DFT results

Compound	Space group	Functional	Remark	Result
orthorhombic B1 Rh2	Pnnm, #58	PET-MAD-S 1.6 (machine-learned potential)	doubtful: it relaxed to a cell whose proportions differ from the given one's by over 8%; without LO-TO splitting	highest zone-center phonon 618 cm⁻¹
Ge2SnTe4	C2/m	optB86b-vdW	-	density of states within about 0.2 eV of the Fermi level 0.425 states/eV per atom